Simulation summary

tetragonal-phase (P4mm) PbTiO3(001) with SrO-terminated SrVO3(001) top and bottom contacts shorted together, 17 cation planes thick, ending in TiO2, cubic perovskite SrVO3 strained to fit the film, abrupt single-domain model, planes counted from the interface that the polarization points away from | r²SCAN+rVV10 (remark: not checked against measurements) | DOS at the Fermi level in cation layer 7: 8.3e-06 per eV per cation | DOS at the Fermi level in cation layer 8: 5.1e-05 per eV per cation | DOS at the Fermi level in cation layer 9: 0.00051 per eV per cation | DOS at the Fermi level in cation layer 10: 0.00052 per eV per cation | DOS at the Fermi level in cation layer 11: 0.047 per eV per cation | DOS at the Fermi level in cation layer 12: 0.0026 per eV per cation
a shorted capacitor of tetragonal (P4mm) KNbO3 (001) between Al(001) electrodes, 17 cation planes thick, ending in KO, fcc Al strained to fit the film, abrupt single-domain model, planes counted from the interface that the polarization points away from | r²SCAN+rVV10 (remark: not checked against measurements; an electrode reconstructed) | DOS at the Fermi level in cation layer 7: 0.0020 per eV per cation | DOS at the Fermi level in cation layer 8: 0.23 per eV per cation | DOS at the Fermi level in cation layer 9: 0.0047 per eV per cation | DOS at the Fermi level in cation layer 10: 0.49 per eV per cation | DOS at the Fermi level in cation layer 11: 0.0086 per eV per cation | DOS at the Fermi level in cation layer 12: 0.75 per eV per cation
parallel-plate capacitor of wurtzite-type Al0.67Sc0.33N(0001) with both Al(111) plates grounded, 8 cation planes thick, ordered alloy with zigzag chains of the rarer cation, fcc Al strained to fit the film, abrupt single-domain model, with 1/3 H added for each outermost cation at its top interface, polarized toward the top interface, planes counted from the interface that the polarization points away from | r²SCAN+rVV10 (remark: not checked against measurements; an electrode reconstructed) | DOS at the Fermi level in cation layer 7: 0.0045 per eV per cation | DOS at the Fermi level in cation layer 8: 0.048 per eV per cation
shorted FeCAP made of (001)-oriented Pca21 Hf0.5Zr0.5O2 and Mo(110) electrodes, 8 cation planes thick, ordered alloy, bcc Mo strained to fit the film, abrupt single-domain model, polarization counted from cubic fluorite, with 1/2 O removed and 1/2 N added for each outermost cation at its top interface, polarized toward the top interface, planes counted from the interface that the polarization points away from | r²SCAN+rVV10 (remark: not checked against measurements) | DOS at the Fermi level in cation layer 7: 0.012 per eV per cation | DOS at the Fermi level in cation layer 8: 0.16 per eV per cation
short-circuited WN(0001)/Pca2_1-Hf0.5Zr0.5O2(001)/WN(0001) heterostructure with each electrode terminated by its N plane, 8 cation planes thick, ordered alloy, NiAs-type WN strained to fit the film, abrupt single-domain model, polarization counted from cubic fluorite, planes counted from the interface that the polarization points away from | r²SCAN+rVV10 (remark: not checked against measurements; the electrode is strained by up to 7.2%; the relaxation didn't fully converge; an electrode reconstructed) | DOS at the Fermi level in cation layer 7: 0.00070 per eV per cation | DOS at the Fermi level in cation layer 8: 0.017 per eV per cation
a shorted capacitor of polar (Pca21) Hf0.5Zr0.5O2 (001) between Ti-ended TiN(111) electrodes, 8 cation planes thick, ordered alloy, rock-salt TiN strained to fit the film, abrupt single-domain model, polarization counted from cubic fluorite, polarized from bottom to top, with one O moved from the film's outermost layer into the electrode at the bottom interface, one per 79 Å², neutral cell, planes counted from the interface that the polarization points away from | r²SCAN+rVV10 (remark: not checked against measurements; an electrode reconstructed; the vacancy moved or changed its form; the defect is spread over several sites; the film became distorted at an interface) | DOS at the Fermi level in cation layer 7: 0.060 per eV per cation | DOS at the Fermi level in cation layer 8: 0.34 per eV per cation
hexagonal wurtzite Ga0.67Sc0.33N(0001) slab between the Nb-terminated (111) surfaces of two NbN electrodes shorted together, t = 8 cation layers, ordered zigzag chains of minority cations, NbN (B1) strained to film, monodomain, abrupt interfaces, layers numbered along +P | r²SCAN+rVV10 (remark: not checked against measurements; the electrode is strained by up to 6.2%) | DOS at the Fermi level in cation layer 7: 0.027 per eV per cation | DOS at the Fermi level in cation layer 8: 0.080 per eV per cation
a shorted capacitor of tetragonal (P4mm) PbTiO3 (001) between Pt(001) electrodes, 17 cation planes thick, ending in TiO2, fcc Pt strained to fit the film, abrupt single-domain model, with Hf in place of all the outermost cations at its top interface, polarized toward the top interface, planes counted from the interface that the polarization points away from | r²SCAN+rVV10 (remark: not checked against measurements) | DOS at the Fermi level in cation layer 7: 9.4e-07 per eV per cation | DOS at the Fermi level in cation layer 8: 3.7e-07 per eV per cation | DOS at the Fermi level in cation layer 9: 1.9e-07 per eV per cation | DOS at the Fermi level in cation layer 10: 8.2e-07 per eV per cation | DOS at the Fermi level in cation layer 11: 3.5e-06 per eV per cation | DOS at the Fermi level in cation layer 12: 1.3e-05 per eV per cation
a shorted capacitor of wurtzite Ga0.67Sc0.33N (0001) between Mo-ended MoN(0001) electrodes, 8 cation planes thick, ordered alloy with zigzag chains of the rarer cation, NiAs-type MoN strained to fit the film, single domain, planes counted from the interface that the polarization points away from | r²SCAN+rVV10 (remark: not checked against measurements; an interface reacted) | DOS at the Fermi level in cation layer 7: 0.011 per eV per cation | DOS at the Fermi level in cation layer 8: 0.063 per eV per cation
tetragonal-phase (P4mm) BaTiO3(001) with RuO2-terminated SrRuO3(001) top and bottom contacts shorted together, 17 cation planes thick, ending in BaO, cubic perovskite SrRuO3 strained to fit the film, abrupt single-domain model, with Ca in place of all the outermost cations at its top interface, polarized away from the top interface, planes counted from the interface that the polarization points away from | r²SCAN+rVV10 (remark: not checked against measurements) | DOS at the Fermi level in cation layer 7: 1.9e-06 per eV per cation | DOS at the Fermi level in cation layer 8: 3.9e-06 per eV per cation | DOS at the Fermi level in cation layer 9: 1.8e-07 per eV per cation | DOS at the Fermi level in cation layer 10: 1.2e-05 per eV per cation | DOS at the Fermi level in cation layer 11: 1.3e-06 per eV per cation | DOS at the Fermi level in cation layer 12: 0.00022 per eV per cation
parallel-plate capacitor of wurtzite-type AlN(0001) with both Pd(110) plates grounded, MFM stack with abrupt interfaces, single-domain FE of 8 cation layers, FCC palladium strained to the FE lattice, first layer at the contact with P directed away from the metal | r²SCAN+rVV10 (remark: not checked against measurements) | DOS at the Fermi level in cation layer 7: 0.0091 per eV per cation | DOS at the Fermi level in cation layer 8: 0.013 per eV per cation
w-AlN(0001) capacitor with SrO-terminated SrVO3(001) electrodes under short-circuit boundary conditions, 8 cation planes thick, cubic perovskite SrVO3 strained to fit the film, single domain, planes counted from the interface that the polarization points away from | r²SCAN+rVV10 (remark: not checked against measurements; an electrode reconstructed; an interface reacted) | DOS at the Fermi level in cation layer 7: 0.0086 per eV per cation | DOS at the Fermi level in cation layer 8: 0.081 per eV per cation